First-principles data

DFT-r2SCAN predicts that Cd$_{12}$Zn$_4$S$_4$AsSe$_{11}$ (P3m1, #156) has an a of 8.339 Å and a c of 14.00 Å.
DFT-r2SCAN gives the (100) surface of Au2Ag3Zn6 (C2/m) (18.7 Å film) a work function φ of 4.4 eV.
DFT-PBEsol predicts that a neutral O interstitial in Cu2Cr3SbSe8 (R-3m) (28-atom cell) has a DOS near E$_F$ (about ±0.4 eV) of 0.346 states/eV per atom, a spin polarization near the Fermi level of 41.45 %, a net spin magnetic moment per cell of 16.25 Bohr magnetons and a maximum spin magnetic moment on a single atom of 2.753 Bohr magnetons.
DFT-r2SCAN gives substitutional In on the Ge site in Ge$_3$Si$_3$N$_8$ (R3, #146) (1 out of 6) a net spin magnetic moment per cell of 1 Bohr magnetons and a maximum spin magnetic moment on a single atom of 0.439 Bohr magnetons.